DFT results

GGA-PBEsol run on fluorite-type O2Sn [No. 225] (remark: doubtful: it includes the strain energy of another functional's geometry) finished: energy relative to the rutile structure = 224.4 meV/atom
PET-MAD-S 1.6 (machine-learned potential) run on F2Mg [No. 74], started as Imma finished: energy relative to the rutile structure = 160.3 meV/atom
rSCAN run on GeO2 [Fm-3m] (remark: doubtful: it includes the strain energy of another functional's geometry) finished: energy relative to the rutile structure = 782.8 meV/atom
PET-OMat-S (machine-learned potential) run on α-PbO2-type H2Mg finished: energy relative to the rutile structure = 2.14 meV/atom